CrNbCSi (R3m), -0.8% biaxial strain in the (0001) plane
functional: GGA-PBEsol
perpendicular strain ε<sub>⊥</sub> along the (0001) normal: 0.700 %

ZnSiO<sub>3</sub> (R32, rhombohedral), +1% isotropic strain within the (0001) plane
functional: GGA-PBE
perpendicular strain ε<sub>⊥</sub> along the (0001) normal: -0.478 %

SnSi<sub>4</sub>C (P3m1, trigonal), -0.8% isotropic strain within the (0001) plane
functional: r²SCAN
perpendicular strain ε<sub>⊥</sub> along the (0001) normal: 0.346 %

CaCu5-type LaNi<sub>5</sub>, -0.5% isotropic strain within the (0001) plane
functional: GGA-PBEsol
perpendicular strain ε<sub>⊥</sub> along the (0001) normal: 0.362 %